We ran r²SCAN on GeIr2O6 [Cmmm, no. 65] and found that its modulus of rigidity is 113 GPa and its E is 298 GPa.
When ZnIrZr [Cmcm, no. 63] is calculated with r²SCAN, the cell volume per atom is 17.0 A^3/atom.
When the (10-15) surface of K2La5In2Te6 [P-3m1] is calculated with r²SCAN+rVV10, the work function is 3.21 eV.
We ran r²SCAN+rVV10 on GaInS2 [Cmc21, no. 36] and found that its B_0 is 33 GPa.
When MnZrGe [Pnma, no. 62] is calculated with r²SCAN, the modulus of rigidity is 85 GPa and the E is 207 GPa.
We ran r²SCAN on Bi4AlMn4 [I4/m, no. 87] and found that its mass density is 8.52 g/cm³, its cohesive energy per atom is 2.86 eV atom⁻¹ and its Fermi-level density of states is 0.28 per eV per atom.
When the bismuth trioxide(010) surface [Pbcn, no. 60] is calculated with r²SCAN, the specific surface energy is 0.27 J/m².
We ran r²SCAN+rVV10 on the Ac2SbAs(10-14) surface [R-3m, no. 166] and found that its specific surface energy is 0.67 J/m².
When a vacancy on the N sublattice in SnGa2ZnN4 [Pc, no. 7] is calculated with a hydrogen-like model (on r²SCAN+rVV10's band mass) (remark: a hydrogen-like estimate), the donor level below the CBM (DD-RSH-CAM) is 0.02 eV.
When RhAlLa2O6 [Pmc21, no. 26] is calculated with TASK, the calculated energy difference ΔE_g between the smallest direct and fundamental band gaps in TASK is 0.00 eV.
When the Ta3TiSi2(101) surface [P21/m, no. 11] is calculated with r²SCAN, the work function is 4.19 eV.
We ran r²SCAN on Pt17Mg32 [P-4m2, no. 115] and found that its cell volume per atom is 17.7 A^3/atom.